Calculated properties

r²SCAN+U predicts that Ni₂PbF₆ [P3̄1m] has an electrons per atom (filled shells, F 2p) of 5.7 and a band centre from the valence band top (filled shells, F 2p) of -3.43 eV.

r²SCAN+rVV10 gives BiLa₂K₃S₆ [C2/m] an electrons per atom (filled shells, K 3p) of 6.0, a band centre from the valence band top (filled shells, K 3p) of -12.59 eV, an electrons per atom (filled shells, La 5d) of 1.7, an electrons per atom (filled shells, La 4f) of 0.2, a band centre from the valence band top (filled shells, La 4f) of -0.71 eV and an electrons per atom (filled shells, Bi 6s) of 2.0.

DFT-r2SCAN gives NiCo₂YB [P4/mmm] an electrons per atom (filled shells, Y 4d) of 2.3, a band centre from the Fermi level (filled shells, Y 4d) of -2.62 eV, an electrons per atom (filled shells, Co 3d) of 7.8, a band centre from the Fermi level (filled shells, Co 3d) of -2.06 eV, an electrons per atom (filled shells, Ni 3d) of 8.8 and a band centre from the Fermi level (filled shells, Ni 3d) of -2.22 eV.

r²SCAN+rVV10 predicts that Hf₄AgTe₈ [F4̄3m] has an electrons per atom (filled shells, Ag 4d) of 9.9, a band centre from the Fermi level (filled shells, Ag 4d) of -4.90 eV, an electrons per atom (filled shells, Hf 5d) of 2.8, an electrons per atom (filled shells, Te 5s) of 1.8, a band centre from the Fermi level (filled shells, Te 5s) of -11.76 eV and an electrons per atom (filled shells, Te 5p) of 4.5.

DFT-r2SCAN predicts that Ti2FePdCu2Al2 [P-4m2] has an electrons per atom (filled shells, Ti 3d) of 2.9, a band centre from the Fermi level (filled shells, Ti 3d) of -2.00 eV, an electrons per atom (filled shells, Fe 3d) of 6.9, a band centre from the Fermi level (filled shells, Fe 3d) of -1.86 eV, an electrons per atom (filled shells, Pd 4d) of 9.3 and a band centre from the Fermi level (filled shells, Pd 4d) of -4.07 eV.

r²SCAN+rVV10 predicts that C9H27Ge4 [R-3] has an electrons per atom (filled shells, Ge 4s) of 1.1, a band centre from the valence band top (filled shells, Ge 4s) of -7.84 eV, an electrons per atom (filled shells, Ge 4p) of 2.3, an electrons per atom (filled shells, C 2p) of 3.6, a band centre from the valence band top (filled shells, C 2p) of -3.95 eV and an electrons per atom (filled shells, H 1s) of 0.7.

DFT-r2SCAN predicts that FeCaSi [P4/nmm] has an electrons per atom (filled shells, Fe 3d) of 6.8, a band centre from the Fermi level (filled shells, Fe 3d) of -2.53 eV, an electrons per atom (filled shells, Si 3p) of 3.8 and a band centre from the Fermi level (filled shells, Si 3p) of -2.66 eV.

DFT-r2SCAN gives Ga₃ThCa [Cmcm] an electrons per atom (filled shells, Th 6d) of 2.8, a band centre from the Fermi level (filled shells, Th 6d) of -1.95 eV, an electrons per atom (filled shells, Th 5f) of 0.4, a band centre from the Fermi level (filled shells, Th 5f) of -1.49 eV, an electrons per atom (filled shells, Ga 4s) of 1.1 and a band centre from the Fermi level (filled shells, Ga 4s) of -6.54 eV.